Task: estimate the r2SCAN+rVV10 result for a Fd-3m HfW2(111)/P6_3/mmc Ru(0001) stack.
Answer: W_sep 5.97 J/m^2, closest atomic contact across the interface 2.65 Å and junction contact potential -0.08 eV

Q: What does DFT (r2SCAN) give for Hf2Cu on top of Si(110)?
A: The interfacial energy is 0.06 J/m^2.

Q: What does r2SCAN with hybrid band edges give for the amorphous Ga0.7Hf0.3O1.2N0.3/GaN interface (remark: a learned potential made the glass; this method failed a lab check: barrier for electrons)?
A: The electron tunneling barrier is 0.63 eV.

Q: What does DFT (r2SCAN) give for Ir on top of SiGe(110)?
A: The interfacial energy is -1.11 J/m^2.